Simulation summary

Within r2SCAN, MgAu$_2$ in I4/mmm is found to have a net magnetic moment of 0.00 μB per atom.